DFT results

HSE06 (our DFT code) predicts that O/Al(111) (ε = -2.5%) has a ΔE_ads(O, θ = 1/4 ML) of -4.28 eV, a differential E_ad of O (θ from 1/4 to 1/2 ML) of -4.57 eV, a differential O adsorption energy from 1/2 to 1 ML of -4.78 eV and a work function change at 1/4 ML of 0.39 eV.
PET-MAD (a learned potential) predicts that O* on the Au(111)-supported Pt monolayer with -2% applied strain has a ΔE_ads(O, θ = 1/4 ML) of -2.36 eV, a differential E_ad of O (θ from 1/4 to 1/2 ML) of -1.56 eV, a differential O adsorption energy from 1/2 to 1 ML of -0.271 eV and a ν_⊥(O) at 1/4 ML of 398 cm^-1.
HSE06 (VASP, free layers: 2, layers: 4) predicts that the niobium (110) surface with adsorbed O atoms has a ΔE_ads(O, θ = 1/4 ML) of -4.95 eV and a work function change at 1/4 ML of -0.29 eV.
r2SCAN (our DFT code, four layers) predicts that O* on the W(110)-supported Re monolayer with -2% applied strain has a ΔE_ads(O, θ = 1/4 ML) of -3.49 eV, a differential E_ad of O (θ from 1/4 to 1/2 ML) of -3.40 eV, a differential O adsorption energy from 1/2 to 1 ML of -2.82 eV, a work function change at 1/4 ML of 0.11 eV and a ν_⊥(O) at 1/4 ML of 516 cm^-1.
PET-MAD (a learned potential) gives O adsorbed on monolayer Ni on Cu/Ru(0001) under -4.9% strain a ΔE_ads(O, θ = 1/4 ML) of -3.97 eV, a differential E_ad of O (θ from 1/4 to 1/2 ML) of -3.07 eV, a differential O adsorption energy from 1/2 to 1 ML of -1.47 eV and a ν_⊥(O) at 1/4 ML of 487 cm^-1.
the mean of r2SCAN and BEEF-vdW gives oxygen on a monolayer of Pd on Rh on Ru(0001) a ΔE_ads(O, θ = 1/4 ML) of -0.815 eV, a work function change at 1/4 ML of 0.79 eV and an energy cost of switching the first and second atomic layers with O on the surface of -0.087 eV/atom.
the mean of r2SCAN and BEEF-vdW predicts that oxygen on a monolayer of Rh on Ru(0001) at +4% strain has a ΔE_ads(O, θ = 1/4 ML) of -1.95 eV, a work function change at 1/4 ML of 0.41 eV and an energy cost of switching the first and second atomic layers with O on the surface of -0.020 eV/atom.
the mean of r2SCAN and BEEF-vdW gives O adsorbed on monolayer Ir on V/Pd(111) under +2.5% strain a ΔE_ads(O, θ = 1/4 ML) of -1.55 eV, a differential E_ad of O (θ from 1/4 to 1/2 ML) of -0.962 eV, a differential O adsorption energy from 1/2 to 1 ML of -0.235 eV, a ν_⊥(O) at 1/4 ML of 420 cm^-1 and an energy cost of switching the first and second atomic layers with O on the surface of -1.1 eV/atom.
r2SCAN (our DFT code, four layers) gives O/Tc(0001) (ε = -1.5%) a ΔE_ads(O, θ = 1/4 ML) of -3.66 eV, a differential E_ad of O (θ from 1/4 to 1/2 ML) of -3.43 eV, a differential O adsorption energy from 1/2 to 1 ML of -2.87 eV, a work function change at 1/4 ML of 0.34 eV and a ν_⊥(O) at 1/4 ML of 538 cm^-1.
PET-MAD (a learned potential) predicts that oxygen on W(110) at +4% strain has a ΔE_ads(O, θ = 1/4 ML) of -4.95 eV, a differential E_ad of O (θ from 1/4 to 1/2 ML) of -5.03 eV, a differential O adsorption energy from 1/2 to 1 ML of -4.45 eV and a ν_⊥(O) at 1/4 ML of 467 cm^-1.
the mean of r2SCAN and BEEF-vdW predicts that O* on -2%-strained Rh_ML/Ir/Rh(111) has a ΔE_ads(O, θ = 1/4 ML) of -1.94 eV, a ν_⊥(O) at 1/4 ML of 499 cm^-1 and an energy cost of switching the first and second atomic layers with O on the surface of 0.21 eV/atom.
the mean of r2SCAN and BEEF-vdW gives O* on the Pt(111)-supported Pd monolayer with -2% applied strain a ΔE_ads(O, θ = 1/4 ML) of -1.13 eV, a work function change at 1/4 ML of 0.58 eV and an energy cost of switching the first and second atomic layers with O on the surface of 0.038 eV/atom.
r2SCAN (our DFT code) predicts that the gold (111) surface with adsorbed O atoms has a ΔE_ads(O, θ = 1/4 ML) of -0.0843 eV, a work function change at 1/4 ML of 0.46 eV and a ν_⊥(O) at 1/4 ML of 370 cm^-1.
the mean of r2SCAN and BEEF-vdW predicts that oxygen on a monolayer of Al on Zn on Al(111) at -2.5% strain has a ΔE_ads(O, θ = 1/4 ML) of -4.48 eV, a differential E_ad of O (θ from 1/4 to 1/2 ML) of -4.70 eV, a differential O adsorption energy from 1/2 to 1 ML of -4.87 eV, a work function change at 1/4 ML of 0.03 eV and an energy cost of switching the first and second atomic layers with O on the surface of 1.1 eV/atom.
PET-MAD (a learned potential) gives O* on +1%-strained Pt_ML/Ir/Pt(111) a ΔE_ads(O, θ = 1/4 ML) of -2.15 eV, a differential E_ad of O (θ from 1/4 to 1/2 ML) of -1.56 eV, a differential O adsorption energy from 1/2 to 1 ML of -0.559 eV and a ν_⊥(O) at 1/4 ML of 446 cm^-1.
PET-MAD (a learned potential) predicts that O/Be(0001) (ε = -1.3%) has a ΔE_ads(O, θ = 1/4 ML) of -4.42 eV, a differential E_ad of O (θ from 1/4 to 1/2 ML) of -4.28 eV, a differential O adsorption energy from 1/2 to 1 ML of -2.35 eV and a ν_⊥(O) at 1/4 ML of 499 cm^-1.
the mean of r2SCAN and BEEF-vdW gives oxygen chemisorbed on a one-atom-thick platinum overlayer on silver on the (111) face of gold a ΔE_ads(O, θ = 1/4 ML) of -1.55 eV, a differential E_ad of O (θ from 1/4 to 1/2 ML) of -0.87 eV, a differential O adsorption energy from 1/2 to 1 ML of 0.57 eV, a work function change at 1/4 ML of -0.16 eV, a ν_⊥(O) at 1/4 ML of 363 cm^-1 and an energy cost of switching the first and second atomic layers with O on the surface of 0.42 eV/atom.
r2SCAN (VASP) predicts that O/Pt(111) (ε = -0.5%) has a ΔE_ads(O, θ = 1/4 ML) of -1.28 eV, a differential E_ad of O (θ from 1/4 to 1/2 ML) of -0.613 eV, a work function change at 1/4 ML of 0.15 eV and a ν_⊥(O) at 1/4 ML of 479 cm^-1.
PET-MAD (a learned potential) predicts that O adsorbed on monolayer Tc on W/Mo(110) under +6% strain has a ΔE_ads(O, θ = 1/4 ML) of -4.44 eV, a differential E_ad of O (θ from 1/4 to 1/2 ML) of -4.08 eV, a differential O adsorption energy from 1/2 to 1 ML of -3.66 eV and a ν_⊥(O) at 1/4 ML of 351 cm^-1.
BEEF-vdW (VASP, free layers: 2, layers: 5, spin orbit: False) predicts that O adsorbed on monolayer V on Rh/Ir(111) under +1% strain has a ΔE_ads(O, θ = 1/4 ML) of -5.59 eV and a work function change at 1/4 ML of 0.07 eV.
the mean of r2SCAN and BEEF-vdW gives chemisorbed oxygen on two monolayers of Cu on Ni(111) at +3% strain a ΔE_ads(O, θ = 1/4 ML) of -1.60 eV, a differential E_ad of O (θ from 1/4 to 1/2 ML) of -0.218 eV, a differential O adsorption energy from 1/2 to 1 ML of 1.19 eV and an energy cost of switching the first and second atomic layers with O on the surface of 0.00 eV/atom.
HSE06 (our DFT code) predicts that oxygen on a monolayer of Al on Re(0001) has a ΔE_ads(O, θ = 1/4 ML) of -4.52 eV, a differential E_ad of O (θ from 1/4 to 1/2 ML) of -4.17 eV, a differential O adsorption energy from 1/2 to 1 ML of -4.78 eV and a work function change at 1/4 ML of 0.52 eV.
the mean of r2SCAN and BEEF-vdW predicts that O/Ir(111) (ε = -3%) has a ΔE_ads(O, θ = 1/4 ML) of -1.42 eV, a differential E_ad of O (θ from 1/4 to 1/2 ML) of -1.10 eV, a differential O adsorption energy from 1/2 to 1 ML of 0.198 eV, a work function change at 1/4 ML of 0.33 eV, a ν_⊥(O) at 1/4 ML of 523 cm^-1 and an energy cost of switching the first and second atomic layers with O on the surface of 0.00 eV/atom.
r2SCAN (our DFT code, free layers: 2, k points: 12, layers: 4) gives O* on the Mg(0001)-supported Al monolayer with -1.5% applied strain a ΔE_ads(O, θ = 1/4 ML) of -4.39 eV and a differential E_ad of O (θ from 1/4 to 1/2 ML) of -4.67 eV.
PET-MAD (a learned potential) gives oxygen on a monolayer of Mo on Ru on W(110) at -4.5% strain a ΔE_ads(O, θ = 1/4 ML) of -5.62 eV, a differential E_ad of O (θ from 1/4 to 1/2 ML) of -4.65 eV, a differential O adsorption energy from 1/2 to 1 ML of -4.08 eV and a ν_⊥(O) at 1/4 ML of 509 cm^-1.
r2SCAN (our DFT code, four layers) gives O adsorbed on monolayer Re on Ru(0001) a ΔE_ads(O, θ = 1/4 ML) of -3.58 eV, a differential E_ad of O (θ from 1/4 to 1/2 ML) of -3.50 eV, a differential O adsorption energy from 1/2 to 1 ML of -3.22 eV and a work function change at 1/4 ML of -0.08 eV.
the mean of r2SCAN and BEEF-vdW predicts that O adsorbed on monolayer Al on Pt/Ru(0001) under -0.5% strain has a ΔE_ads(O, θ = 1/4 ML) of -4.61 eV, a differential E_ad of O (θ from 1/4 to 1/2 ML) of -4.72 eV, a differential O adsorption energy from 1/2 to 1 ML of -5.08 eV, a work function change at 1/4 ML of 0.26 eV, a ν_⊥(O) at 1/4 ML of 466 cm^-1 and an energy cost of switching the first and second atomic layers with O on the surface of 1.9 eV/atom.
the mean of r2SCAN and BEEF-vdW gives O adsorbed on monolayer Ru on Ir(111) a ΔE_ads(O, θ = 1/4 ML) of -2.89 eV, a differential E_ad of O (θ from 1/4 to 1/2 ML) of -2.31 eV, a differential O adsorption energy from 1/2 to 1 ML of -1.78 eV, a work function change at 1/4 ML of 0.17 eV, a ν_⊥(O) at 1/4 ML of 480 cm^-1 and an energy cost of switching the first and second atomic layers with O on the surface of 0.19 eV/atom.
PET-MAD (a learned potential) predicts that O adsorbed on monolayer Ir on Os/Ru(0001) under -4.2% strain has a ΔE_ads(O, θ = 1/4 ML) of -2.19 eV, a differential E_ad of O (θ from 1/4 to 1/2 ML) of -1.86 eV, a differential O adsorption energy from 1/2 to 1 ML of -0.37 eV and a ν_⊥(O) at 1/4 ML of 535 cm^-1.
PET-MAD (a learned potential) gives oxygen on a monolayer of V on Ru(0001) at -4.5% strain a ΔE_ads(O, θ = 1/4 ML) of -6.05 eV, a differential E_ad of O (θ from 1/4 to 1/2 ML) of -5.68 eV, a differential O adsorption energy from 1/2 to 1 ML of -4.72 eV and a ν_⊥(O) at 1/4 ML of 559 cm^-1.
PET-MAD (a learned potential) predicts that oxygen on a monolayer of Re on Ir on Re(0001) at +5% strain has a ΔE_ads(O, θ = 1/4 ML) of -5.03 eV, a differential E_ad of O (θ from 1/4 to 1/2 ML) of -4.90 eV, a differential O adsorption energy from 1/2 to 1 ML of -4.08 eV and a ν_⊥(O) at 1/4 ML of 489 cm^-1.
the mean of r2SCAN and BEEF-vdW predicts that O adsorbed on monolayer Ru on Au(111) has a ΔE_ads(O, θ = 1/4 ML) of -3.98 eV, a differential E_ad of O (θ from 1/4 to 1/2 ML) of -3.24 eV, a differential O adsorption energy from 1/2 to 1 ML of -2.53 eV, a work function change at 1/4 ML of -0.15 eV, a ν_⊥(O) at 1/4 ML of 348 cm^-1 and an energy cost of switching the first and second atomic layers with O on the surface of 1.1 eV/atom.